{"formula": "regular Hf–O bond near the interface between amorphous SiO₂ and amorphous HfO₂ on top of it", "case": "2.1 Å into the amorphous HfO2 from interface 1, total charge 0, reaction: among the atoms of Hf-O + NH3, a step that breaks Hf-O, Hf-O, Hf-O, Hf-O, Hf-O, Hf-O, Hf-O and N-H and forms Hf-O, Hf-N, Hf-O and O-H", "xc": "HSE06", "remark": "one path at one site in one model; an end point may not be fully relaxed; not checked against measurements", "relative energy of the initial state (zero: separated neutral site and NH₃ gas molecule) [eV]": -0.08, "EFS relative to neutral site + NH₃(g) [eV]": 2.40}